Within LAK on r²SCAN geometries, zinc-doped 4H-SiC (P6_3mc) containing 3.0×10²¹ cm⁻³ of substitutional Zn_Si (6.25% of that sublattice) (uncharged dopants in a regular array, each on a hexagonal site next to 4 carbon atoms, r2SCAN lattice as before doping, 3m symmetry at the dopant, SOC ignored) (remark: not checked against measurements; another form is close in energy, and other methods may prefer it; its carriers are neither clearly free nor bound) is found to have a shift on doping of the fourth-lowest level into which the conduction band edge splits (minority spin) of 0.651 eV and a spectral weight of the fourth-lowest level into which the conduction band edge splits (minority spin) of 8 %.